When orthorhombic RuSb (No. 62) is calculated with r2SCAN, the root mean square displacement (RMSD) of Ru along the crystallographic a axis at 298 K is 0.067 angstrom, the root mean square displacement (RMSD) of Ru along the crystallographic b axis at 298 K is 0.092 angstrom, the rms thermal displacement of Ru atoms parallel to c at 298 K is 0.074 angstrom, the root mean square displacement (RMSD) of Sb along the crystallographic a axis at 298 K is 0.077 angstrom, the root mean square displacement (RMSD) of Sb along the crystallographic b axis at 298 K is 0.071 angstrom and the rms thermal displacement of Sb atoms parallel to c at 298 K is 0.075 angstrom.